Calculated properties

TiSnSb (Fddd), (100) surface plane, 8.2 Å slab | GGA-PBEsol | surface energy: 1.25 J/m²
ZrPdAg (I4mm), (110) surface plane, 4.9 Å slab | HSE (remark: doubtful: it includes the strain energy of another functional's geometry) | surface energy: 1.43 J/m²
Sr2Cu (Pnma), (010) surface plane, 8.6 Å slab | GGA-PBEsol | surface energy: 0.58 J/m²
CdZnS2 (Pmc21), (110) surface, 6.8 Å film | HSE | surface energy: 0.36 J/m²